Calculated properties

When BaLaNi2Ru2Ge4 in C222 is calculated with DFT (PBEsol), the V/N is 18.5 Å³ per atom.
When Cd4MgSe4Te in Imm2 is calculated with DFT (PBEsol), the V/N is 29.0 Å³ per atom.
We ran PET-OMAD-S (machine-learned potential) on B3AlAsSb3 in R3m and found that its V/N is 19.0 Å³ per atom.
We ran rev-vdW-DF2 on CdPtSn2O6 in Cmmm and found that its V/N is 12.9 Å³ per atom.
When ordered PbSnSe0.5Te1.5 in R3m is calculated with HSE06 hybrid DFT, the V/N is 32.1 Å³ per atom.
When thallium bismuth selenide in R3m is calculated with PET-OMat-S (machine-learned potential), the V/N is 31.1 Å³ per atom.
When ordered MgTe0.5Se0.5 in P4/mmm (1 + 1 superlattice) is calculated with MS-PBEl, the V/N is 23.9 Å³ per atom.
When W2Ta in Cmmm is calculated with PET-OMat-S (machine-learned potential), the V/N is 16.8 Å³ per atom.
We ran r2SCAN meta-GGA on KMg4P3 in P4/mmm and found that its V/N is 23.7 Å³ per atom.
When TmSc2O4I in P4/mmm is calculated with SevenNet-l3i5 (machine-learned potential), the V/N is 16.3 Å³ per atom.
We ran rVV10 on 1T-HfS2 in P-3m1 (at 1 GPa) and found that its V/N is 22.1 Å³ per atom.
When Ca2FeO2F2 in I4/mmm is calculated with DFT (PBEsol) (remark: doubtful), the V/N is 12.2 Å³ per atom.